With HISS, we obtain for interstitial H near the interface of amorphous Y2O3 on amorphous SiO2 (2.0 Å into the amorphous SiO2 from interface 1, bonded to 1 O at charge +1, bonded to 1 Si at charge -1) (remark: one site in one model; a metastable level in HSE06; includes a wider rearrangement of the stack; the H stays a proton, with its electrons on the stack's own atoms; not converged with the cell's size; the same calculation in HSE06 missed its lab check) a (0/-1) charge transition level above the a-Y₂O₃ VBM of 1.89 eV.